Computed values

zinc blende GaN doped with Zr on 12.5% of cation sites, charge-compensated by cation vacancies on 4.17% of cation sites, σ = 0, single SQS configuration, Ga40Zr6N48 | HSE06 on r²SCAN+rVV10 geometries (remark: this method missed its lab check) | calculated band gap (counting any defect levels): 2.58 eV
indium gallium zinc oxide (P2/m), H_i–V_Ga complex, Ga and Zn ordered in rows, charge -1, spin 1/2, about C1 symmetry, nucleus: Ga with 5 O at 1.89 to 2.15 Å, 3.86 Å from the atom with the most spin | r²SCAN on HSE06 geometries (remark: this charge is never the stable one) | quadrupole coupling eQVzz/h of ⁶⁹Ga: 6.42 MHz | net spin on the atom (in its Voronoi cell): 0.001 electrons